Ir2CdAl in P4/mmm, No. 123 | DFT (PBEsol) | K0 209 GPa